Calculated properties

With HSE06+BSE, we obtain for trigonal CaSbAsO6 (P312) a binding energy of the lowest direct exciton of 0.872 eV, an energy of the lowest bright exciton of 4.534 eV and a refractive index at 589 nm with excitons of 1.872.
Calculations on tetragonal EuLi4P3 (europium lithium phosphide) (P4/mmm) with PBEsol+SOC yield a density of states within about 0.2 eV of the Fermi level of 0.662 states/eV per atom, a largest spin moment on one atom of 6.402 μB and a largest orbital moment on one atom, in size of 0.382 μB.
Calculations on tetragonal Mn-Pt-Pd-Ni compound Mn2PtPdNi2 (P4/mmm) with DFT (PBEsol) yield a bulk modulus of 182 GPa.
With DFT (r2SCAN), we obtain for orthorhombic Zn3SiO (Imma) a volume of 14.6 Å³/atom.